{"formula": "MoO2", "case": "sheet, +2% biaxial strain in its plane", "xc": "DFT (PBEsol)", "strain energy [meV per atom]": 18.22, "avg. in-plane σ2D (tension > 0) [N/m]": 6.226}
{"formula": "tetragonal CoRuGeSi", "sg": "No. 99", "xc": "LAK", "ΔEf [eV/atom]": 0.0}
{"formula": "cubic Mn3Ga", "sg": "No. 223", "xc": "SevenNet-l3i5 (machine-learned potential)", "remark": "not the ground state", "ΔEf [eV/atom]": -0.1}
{"formula": "trigonal Au5Pd3Sn8", "sg": "No. 164", "case": "biaxially strained by -1.5% in the (0001) plane", "xc": "DFT (r2SCAN)", "cell volume per atom [A^3/atom]": 21}
{"formula": "trigonal La2ScTl9", "sg": "No. 164", "case": "cell parameters taken from La2ScIn9", "xc": "DFT (PBEsol)", "average nearest-neighbor distance ⟨dNN⟩ [Å]": 3.205, "average Tl-site bond length (12 nearest neighbors) [Å]": 3.272}
{"formula": "GeS", "case": "2D sheet", "xc": "PBE+D3", "E_vac − E_CBM [eV]": 3.3}
{"formula": "GeGaSbSe4", "sg": "I-4m2", "xc": "PET-OMat-S (machine-learned potential)", "lowest zone-center optical phonon frequency (negative if imaginary) [cm^-1]": -129.3}
{"formula": "hexagonal Sc2CuS3Se", "sg": "No. 187", "case": "uniaxially strained by +0.75% along [11-20]", "xc": "PBE+D3(BJ)", "average transverse strain [%]": -0.256}